Calculated properties

## SrIrP (space group No. 198), (110) surface plane, a half layer of Sr termination above SrIrP
DFT-r2SCAN results
specific surface energy: 1.19 J/m^2

## L12 trinickel silicide, (110) surface plane, 2 Ni termination above NiSi
DFT-r2SCAN results
work function: 4.36 eV

## LaYMn4Ge4 (space group No. 123), (101) surface plane, 2 Ge termination above 2 Mn
DFT-r2SCAN results
half the trace of the surface stress tensor (tensile positive): 0.8 N/m

## Sr3Sn2O7 (space group No. 63), O vacancy hopping, ion charge: -2, path: the easiest
HSE06 on a learned potential's paths results
migration barrier Em: 0.54 eV